Simulation summary

one adsorbed Ti atom on a (110)-oriented Ta substrate compressed by 1.5% along both in-plane directions
functional: r²SCAN+rVV10
remark: functionals disagree on its spin
nearest-neighbor Ta distance at the saddle point of the minimum-barrier hop: 2.61 Å
vertical distance above the clean surface's outermost atom at the saddle of the minimum-barrier hop: 2.08 Å
net Bader charge at the saddle point of the lowest-energy hopping path: 0.56 e
magnitude of the adatom's Hirshfeld spin moment at the transition state of the lowest-barrier hop: 1.69 μ_B